First-principles data

r2SCAN gives the 13 O atoms (those within 4 Å of the defect) at an O vacancy (charge 0; the missing O was bonded to 2 In and 2 Zn; nearest metals In at 1.8 Å, Zn at 2.0 Å, Zn at 2.1 Å, In at 2.4 Å and Zn at 3.2 Å) in amorphous oxide with a metal composition of In:Ga:Zn = 3:1:1 (remark: not checked against measurements; a learned potential made the glass) an average defect-induced change in the initial-state O 1s binding energy of the same atoms of 0.03 eV.
optB88-vdW//rev-vdW-DF2 gives H2O adsorbed on a (10-15) ruthenium surface already carrying 1.8 acetylacetonate groups per square nanometer (1.69 nm² cell, acac: acetylacetonate) (remark: the same calculation in rev-vdW-DF2 missed its lab check on clean surfaces; the clean surface's cell may differ in width) a change in adsorption energy relative to the clean surface (positive = weaker binding) of -0.38 eV.
r2SCAN predicts that a single interstitial Rh atom in a-Ta39Al14N47 (relaxed from the largest voids, mean over sites) (remark: a learned potential made the glass) has an atoms-in-molecules (AIM) charge on Rh at the saddle of the easiest diffusion jump of -0.99 e, a QTAIM atomic volume of Rh at the saddle point of the hop with the smallest migration barrier of 20.3 Å3, a magnetic moment of Rh at the easiest hop's saddle of 0.0 μB and a dNN(Rh) at the saddle point of the lowest-barrier hop of 2.27 Å.
DD-r2SCAN predicts that the Ag_Ge defect in germanium-I (net spin 1 μB at charge -2 and 0 μB at charge -3) (remark: one charge would lose its carrier to a band) has a (2-/3-) charge transition level above the VBM of 0.75 eV and a (2-/3-) charge transition level below the CBM of -0.04 eV.
r2SCAN gives the V_As-V_In associate in CuAu-I ordered GaInAs2 (No. 115) (In and Ga in alternate (001) planes (the real alloy is mostly random), charge 0) (remark: such values missed their lab check; one k-point can split like atoms by about 0.3 eV) an As 3d binding energy shift relative to defect-free bulk in the initial-state approximation (single atom 2.8 Å from the defect centre) of -0.53 eV, a ΔEB(As 3d) relative to the perfect crystal (initial state, mean of 2 atoms 3.0 Å from the defect centre) of -0.60 eV, a ΔEB(As 3d) relative to the perfect crystal (initial state, mean of 2 atoms 4.2 Å from the defect centre) of 0.17 eV, a ΔEB(As 3d) relative to the perfect crystal (initial state, mean of 2 atoms 5.1 Å from the defect centre) of 0.31 eV and an As 3d binding energy shift relative to defect-free bulk in the initial-state approximation (single atom 5.2 Å from the defect centre) of 0.36 eV.
r2SCAN-D4//ωB97X-D3(BJ) predicts that dissociative electron capture by gaseous GeF3(OH) to give GeF2(OH)⁻ and atomic fluorine (remark: not checked against measurements) has a thermodynamic energy threshold E_thr at 0 K of 2.05 eV.
r2SCAN gives an In atom (bonded to 6 O at 2.09 to 2.41 Å) in non-crystalline In2O3 (defect-free, quenched sample 4) (remark: such values missed their lab check, which had only other elements; a learned potential made the glass) a ¹¹⁵In quadrupole coupling C_Q (eQV_zz/h) of -319 MHz and an asymmetry parameter of the nuclear quadrupole interaction of 0.48.
r2SCAN gives an In atom (with a share of the trapped electrons; neighbours O at 2.10, 2.19, 2.22 and 2.27 Å; nearest metal Ga at 2.71 Å; 1.64 Å from the defect) at an O vacancy holding one H (charge -1; as H on metal; the missing O was bonded to 1 In and 2 Ga; nearest metals Ga at 1.6 Å, In at 1.6 Å, Ga at 2.2 Å, In at 3.1 Å and Ga at 3.6 Å) in a-InGaZnO4 model prepared by cooling at 3 K/ps (remark: not checked against measurements; a learned potential made the glass; metals trap two of the electrons, and in HSE06 such forms are almost never as stable as charge +1; without the cell's charged background, about 0.2 eV higher per unit of positive charge; with the core hole its sign may differ) an In 1s XPS binding energy shift (initial-state approximation) referenced to the mean of all In sites in the defect-free film of -0.10 eV and an initial-state In 1s core-level binding energy shift relative to the same atom in the defect-free structure of 0.25 eV.
transition-state theory on rev-vdW-DF2//r2SCAN+rVV10 gives the reaction [C5H7O2]* + MoCp2H2 → H* + [C5H7O2]MoH(C5H5)2 (MoCp2H2 = bis(cyclopentadienyl)dihydridomolybdenum) at a full inhibitor layer of acetylacetone (enol) (bound by Hacac + OH* → C5H7O2* + H2O; 3.6 per nm²) on a-Al2O3 with an OH site density of 7.2 sites/nm² (1.11 nm² cell, gas at 10 Pa) (remark: not checked against measurements; from a constrained structure, not a true saddle; one patch of a glass that a learned potential made; the final products' energy is unknown; the slab has a lower form; with estimated vibrations) a log10 of net reaction events per site per second at 150 °C, disregarding competing reactions of -98.8, a log10 of net reaction events per site per second at 250 °C, disregarding competing reactions of -80.1 and a log10 of net reaction events per site per second at 350 °C, disregarding competing reactions of -67.3.
r2SCAN-D4//ωB97X-D3(BJ) predicts that gaseous cyclohexene (remark: this method's mean absolute error is over its lab check's limit) has a vertical ionization potential of 8.80 eV.
DD-PBE0 gives (N2)_i in amorphous In–Ga–Zn–O (In:Ga:Zn = 2:3:1) (at a site beside a void where it rests at charge 0 as an N2 molecule, with N bonded to no metal, and N bonded to no metal, Fermi level at the conduction band minimum, against N2 gas) (remark: a learned potential made the glass; not checked against measurements; without dispersion; one site in one model; includes a lasting rearrangement of the glass) an E_f (q = 0) of 1.36 eV.
r2SCAN gives an O atom (bonded to 1 In, 1 Ga and 1 Zn; 3.07 Å from the defect) at an O vacancy holding one H (charge -1; as H on metal; the missing O was bonded to 1 In, 1 Ga and 2 Zn; nearest metals Ga at 1.9 Å, Zn at 2.0 Å, Zn at 2.3 Å, In at 2.9 Å and Zn at 3.5 Å) in amorphous oxide with a metal composition of In:Ga:Zn = 1:3:6 (remark: such values missed their lab check; a learned potential made the glass; it may ionize in a larger cell; metals trap two of the electrons, and in HSE06 such forms are almost never as stable as charge +1) a C_Q (e²qQ/h) of ¹⁷O of 4.59 MHz and an asymmetry parameter of the nuclear quadrupole interaction of 0.61.